DFT results

formula & symmetry & system & functional & mean Ag–neighbor distance (2 nearest neighbors) [angstrom] \\
\hline
AuAgRb$_2$C$_4$ & Pmmm & 1/1 superlattice & HSE06 hybrid DFT & 2.020 \\